With r2SCAN+rVV10, we obtain for La4 P1 Si1 Te2 (P2/m, No. 10) a calculated band gap of 0.0 eV.

Calculations on Ir1 Na1 O6 Rb2 (Fm-3m, No. 225) with r2SCAN yield a calculated band gap of 0.6 eV.

With r2SCAN+rVV10, we obtain for C4H6N8O8 (P21) a calculated band gap of 4.0 eV.

With r2SCAN, we obtain for As2 Ba1 Cu4 (R-3m, No. 166) a calculated band gap of 0.0 eV.

With r2SCAN+rVV10, we obtain for Br3 Pd1 Tl1 (C2/c, No. 15) a calculated band gap of 0.7 eV.

Calculations on FrNaAg2Po2 (P-3m1) with HSE06 yield a calculated band gap of 0.5 eV.

With HSE06, we obtain for alpha-magnesium bismuthide (P-3m1, No. 164) a calculated band gap of 0.2 eV. When Mg3Bi2 (amorphous) is measured, the optical gap is 0.26 eV (film, 85 K, as deposited, unannealed, optical absorption).

With r2SCAN, we obtain for BaSr8Ca4 (I4/m) a calculated band gap of 0.0 eV.

Calculations on bismuth (Cmcm, No. 63) with r2SCAN+rVV10 yield a calculated band gap of 0.0 eV. In the lab, Bi (phase not stated) shows a band gap of 0.8 eV (monolayer, planar honeycomb bonded to SiC(0001), topologically nontrivial gap).

Calculations on Co1 Rb2 Rh2 S4 (Fmmm, No. 69) with HSE06 yield a calculated band gap of 1.1 eV.

With HSE06, we obtain for Al1 Ba5 O11 Pd2 (Pnma, No. 62) a calculated band gap of 0.7 eV.

With HSE06, we obtain for O7 Sn1 Ti3 (P21/m, No. 11) a calculated band gap of 2.5 eV.

Calculations on Sr18Co12O35 (P1) with HSE06 yield a calculated band gap of 2.4 eV.

Calculations on Nb1 Pd1 S2 (P63/mmc, No. 194) with HSE06 yield a calculated band gap of 0.0 eV.

Calculations on uzonite (tetraarsenic pentasulfide) with HSE06 yield a calculated band gap of 2.5 eV.

With HSE06, we obtain for Cu2 H1 Se2 (C2/m, No. 12) a calculated band gap of 0.0 eV.

Calculations on BaCoRhO6 (P1) with HSE06 yield a calculated band gap of 1.4 eV.

With HSE06, we obtain for Br2 F1 Ti1 (Immm, No. 71) a calculated band gap of 2.5 eV.

Calculations on Ti2MoB2 (P4/mbm) with r2SCAN yield a calculated band gap of 0.0 eV.

Calculations on Ba2 Bi1 O9 Sc1 Ti2 (Cmmm, No. 65) with HSE06 yield a calculated band gap of 3.5 eV.

With HSE06, we obtain for Cd1 F6 Pd1 Zn1 (P-31c, No. 163) a calculated band gap of 4.2 eV.

Calculations on Li2 Np1 O6 Rh1 (P21/c, No. 14) with HSE06 yield a calculated band gap of 1.2 eV.

Calculations on Ba3 I3 N1 (C2/m, No. 12) with HSE06 yield a calculated band gap of 2.7 eV.

With HSE06, we obtain for Ag1 Ba1 La1 O3 (P21/m, No. 11) a calculated band gap of 4.1 eV.

Calculations on Ba1 Br1 Cu1 O2 (Cmcm, No. 63) with HSE06 yield a calculated band gap of 2.6 eV.

Calculations on C10H12AgF3N2O2 (P-1, No. 2) with HSE06 yield a calculated band gap of 3.8 eV.

With HSE06, we obtain for Li1 Lu1 Pd1 Si1 (F-43m, No. 216) a calculated band gap of 0.7 eV.

With HSE06, we obtain for Cs1 S3 Si1 Tl1 (P-1, No. 2) a calculated band gap of 3.3 eV.

With r2SCAN, we obtain for Mg2 O8 Sn3 (C2/m, No. 12) a calculated band gap of 3.1 eV.

Calculations on F8 Pd2 Sr1 (C2/m, No. 12) with HSE06 yield a calculated band gap of 3.2 eV.

Calculations on Ge1 Mo1 V6 (Cmmm, No. 65) with r2SCAN yield a calculated band gap of 0.0 eV.

Calculations on Co4 Ga9 Y11 (Cmmm, No. 65) with r2SCAN yield a calculated band gap of 0.0 eV.